DFT results

PBE gives Ni₃AgCu₂Bi₂ (space group Pmm2) (under uniaxial strain of -2.4% in the [010] direction, other dimensions fixed) a density of states within about 0.2 eV of the Fermi level of 0.602 states/eV per atom, an energy relative to the unstrained cell of 3.542 meV/atom and a uniaxial stress, positive in tension of -2.857 GPa.

LAK gives LiPdCu (space group Imma) (same cell size and shape as LiAuCu) a density of states within about 0.2 eV of the Fermi level of 0.270 states/eV per atom.

LAK predicts that Hf₂CSi (space group R3̄m) (same cell size and shape as Nb₂CSi) has a density of states within about 0.2 eV of the Fermi level of 0.287 states/eV per atom and a mean Fermi velocity of 6.470 10⁵ m/s.

LDA gives CaZnBiF (space group P6̄m2) (at 6 GPa) a density of states within about 0.2 eV of the Fermi level of 0.062 states/eV per atom.

PBE+D3(BJ) gives NbWS4 (space group Cm) (+2.4% biaxial strain in the (100) plane) a density of states within about 0.2 eV of the Fermi level of 0.430 states/eV per atom, an energy relative to the unstrained cell of 16.00 meV/atom and a mean in-plane stress, positive in tension of 5.922 GPa.

PBEsol predicts that CrBiMoSb3 (space group Pm) (+2.4% uniaxial strain along [100]) has a density of states within about 0.2 eV of the Fermi level of 0.818 states/eV per atom, a spin polarisation near the Fermi level of -15.82 %, a largest spin moment on one atom of 2.996 μB, an energy relative to the unstrained cell of 3.658 meV/atom and a uniaxial stress, positive in tension of 2.263 GPa.

optB88-vdW predicts that ordered Ti₀.₅Zr₀.₅SeTe (space group Pm) (remark: doubtful) has a density of states within about 0.2 eV of the Fermi level of 0.258 states/eV per atom.

optB88-vdW predicts that a 2D form of MoReS₄ (biaxially strained in plane by +1%) has a density of states within about 0.2 eV of the Fermi level of 0.600 states/eV per atom, an energy relative to the unstrained cell of 1.845 meV/atom and a mean in-plane stress, positive in tension of 0.843 N/m.

LDA gives CaTl₂Si₂ (space group P4mm) (remark: doubtful: the k-mesh, or the interpolation on it, may be too coarse) a density of states within about 0.2 eV of the Fermi level of 0.238 states/eV per atom.

TPSS predicts that ordered Hf₀.₂₅Ti₀.₇₅Si (space group Pm) (+1.5% biaxial strain parallel to (001)) has a density of states within about 0.2 eV of the Fermi level of 0.299 states/eV per atom.

PBEsol predicts that NbCr2Si6 (space group C222) (-1% biaxial strain in the (001) plane) has a density of states within about 0.2 eV of the Fermi level of 0.450 states/eV per atom, an energy relative to the unstrained cell of 3.486 meV/atom and a mean in-plane stress, positive in tension of -4.435 GPa.

PBE+rVV10L gives HfNbO₄ (space group P4̄m2) a density of states within about 0.2 eV of the Fermi level of 0.683 states/eV per atom.